thermal ALD of TiSi2 from TiI4 first, then SiHCl3, then H2, on an Si-terminated C49-TiSi2(021) surface with a < c < b, doses: 10 Pa for 2 s then 100 Pa for 10 s then 100 Pa for 10 s, with 5 s purges | a mean-field microkinetic model on r²SCAN+rVV10//rev-vdW-DF2 (worse than guessing on published processes) (remark: this model missed its lab check; some by-products' volatility is assumed; saturation is unsure, as dense layers rebuild the surface; no growth of TiSi2; that may be false, as this functional puts deposition too far uphill) | net number of Si atoms deposited per unit area per cycle at 300 °C: -0.050 atoms/nm² | net number of Ti atoms deposited per unit area per cycle at 300 °C: -0.025 atoms/nm²
thermal ALD of Ti5Si3 on Si/Ti-terminated Ti5Si3(0001) from Ti(N(CH3)2)2Cl2, then SiCl4, then H2, doses: 10 Pa for 2 s then 100 Pa for 10 s then 100 Pa for 10 s, with 5 s purges | a mean-field microkinetic model on rev-vdW-DF2 (worse than guessing on published processes) (remark: this model missed its lab check; growth from the precursor alone may be false; the model has no sink for the precursor's carbon, so any that stays limits growth; some by-products' volatility is assumed; no growth of Ti5Si3; that may be false, as this functional puts deposition too far uphill; not yet steady) | net number of Si atoms deposited per unit area per cycle at 300 °C: -0.27 atoms/nm² | net number of Ti atoms deposited per unit area per cycle at 300 °C: -0.15 atoms/nm²
thermal ALD of ZrSi2 on Si-terminated ZrSi2(021) (axes c < a < b) from Zr(CH3O)(MeCp)2(CH3), then SiH4, then H2, doses: 10 Pa for 2 s then 100 Pa for 10 s then 100 Pa for 10 s, with 5 s purges | a mean-field microkinetic model on rev-vdW-DF2 (worse than guessing on published processes) (remark: this model missed its lab check; the model has no sink for the precursor's carbon, so any that stays limits growth; saturation is unsure, as dense layers rebuild the surface; no growth of ZrSi2, with solid SiC favoured; that may be false, as this functional puts deposition too far uphill) | net number of Si atoms deposited per unit area per cycle at 400 °C: 0.0072 atoms/nm² | net number of Zr atoms deposited per unit area per cycle at 400 °C: 0.00 atoms/nm²
thermal ALD of TiSi on Si-terminated TiSi(210) (axes b < c < a) from TiCpCl3, then Si2Cl6, then H2, doses: 10 Pa for 2 s then 100 Pa for 10 s then 100 Pa for 10 s, with 5 s purges | a mean-field microkinetic model on r²SCAN+rVV10//rev-vdW-DF2 (worse than guessing on published processes) (remark: this model missed its lab check; the model has no sink for the precursor's carbon, so any that stays limits growth; some by-products' volatility is assumed; no growth of TiSi; that may be false, as this functional puts deposition too far uphill) | net number of Si atoms deposited per unit area per cycle at 100 °C: 0.00 atoms/nm² | net number of Ti atoms deposited per unit area per cycle at 100 °C: 0.00 atoms/nm²
thermal ALD cycle Co(CO)3(NO) → purge → SiH4 → purge for CoSi2 on the Si-terminated (111) surface of CoSi2, doses: 10 Pa for 2 s then 100 Pa for 10 s, with 5 s purges | a mean-field microkinetic model on rev-vdW-DF2 (worse than guessing on published processes) (remark: this model missed its lab check; the model has no sink for the precursor's carbon, so any that stays limits growth; saturation is unsure, as dense layers rebuild the surface; no growth of CoSi2, with solid Si3N4 favoured; that may be false, as this functional puts deposition too far uphill) | net number of Si atoms deposited per unit area per cycle at 200 °C: 0.0064 atoms/nm²